- CuAs2F12 (space group #2): r2SCAN+rVV10 elastic constant (C44) 14.4 GPa, elastic constant (C55) 18.4 GPa, elastic constant (C66) 15.5 GPa, elastic constant (C14) -0.3 GPa, elastic constant (C15) -1.4 GPa, elastic constant (C16) 1.3 GPa
- KZn4Sb3O12 (space group R3): r2SCAN elastic constant (C11) 199 GPa, elastic constant (C12) 103 GPa, elastic constant (C13) 84.2 GPa, elastic constant (C33) 206 GPa, elastic constant (C44) 54.3 GPa, elastic constant (C14) -2.7 GPa